Calculated properties

Q: What does DFT (r2SCAN) give for the (100) surface of cadmium zinc telluride (Cd4ZnTe5) (Imm2) (film thickness 9.2 Å)?
A: The ionization energy is 5.6 eV.

Q: What does PET-OMAD-S+D3(BJ) (machine-learned potential) give for a two-dimensional crystal of InSbSeTe2 (R3m) (1-layer slab)?
A: The energy of cleavage is 0.8 J/m².

Q: What does DFT (LDA) give for the (001) surface of hafnium tin selenide (HfSnSe4) (I41/a) (film thickness 13.7 Å)?
A: The work function Φ is 5.9 eV.

Task: estimate the rev-vdW-DF2 result for the neutral antimony vacancy (VSb) (site 1 of 2) in a sheet of GeSb2Se4 (supercell size: 28 atoms).
Answer: computed widest DOS gap near the Fermi level E_F 0.416 eV and computed energy gap between occupied and unoccupied states 0.000 eV